Simulation summary

- CeZnPO (R-3m), N substituting for O, 1 in 8: PBEsol lattice parameter a 3.929 Å, c lattice constant 30.44 Å, ⟨dNN⟩ (dopant site, 4-fold coordination) 2.303 Å, atomic volume change ΔΩ/Ω0 -0.132 %